Computed values

Within r²SCAN, lithium terbium holmium selenide (Li₃TbHo₂Se₆) (space group C2/m) is found to have an average volume per atom of 23.0 Å³/atom.
Within r2SCAN+rVV10, Na2Sr3PaSe6 (space group C2/m) is found to have a saturation magnetisation μ_0M_s of 0.034 T.
YBi2PuO8 (space group C2/m) was studied in r²SCAN, where its electron effective mass m* along a direction tilted 17° from the reciprocal axis a* equals 29 m_0 and its m_e* along b equals 32 m_0.
Within r²SCAN, iron cobalt arsenide (Fe₃CoAs₈) (space group P2/m) is found to have an unscreened plasma frequency of 1.97 eV, an rms electron group velocity at E_F of 4.41 ×10⁵ m/s, a ρ_0λ product of 61.7 ×10⁻¹⁶ Ω m², a ħω_p,min of 0.78 eV, a maximum Drude plasma frequency of 2.96 eV and a figure of merit ρλ along the optimal transport axis of 30.3 ×10⁻¹⁶ Ω m².
Within r²SCAN, cobalt boride (CoB) (space group I4₁/amd) is found to have a n(Co 3d) per atom summed over filled states of 7.8, a cobalt 3d band centre (filled states only, Fermi level at zero) of -2.32 eV, a n(B 2p) per atom summed over filled states of 2.7 and a boron 2p band centre (filled states only, Fermi level at zero) of -5.64 eV.
Within r²SCAN, Ti₃MoZn₂ intermetallic (space group P4/mmm) is found to have an imaginary part of the interband dielectric function at 0.5 eV of 56, an imaginary part of the interband dielectric function at 0.75 eV of 34, an imaginary part of the interband dielectric function at 1 eV of 26, an imaginary part of the interband dielectric function at 1.25 eV of 23, an imaginary part of the interband dielectric function at 1.5 eV of 25 and an imaginary part of the interband dielectric function at 2 eV of 23.
Within HSE, Bi₃SbSe₃ (space group P2₁/m) is found to have a calculated direct band gap of 0.76 eV and a calculated band gap including spin-orbit coupling of 0.00 eV.
Within r²SCAN, MnFe intermetallic (space group Pmmn) is found to have a largest local spin moment inside an integration sphere of 3.31 μB.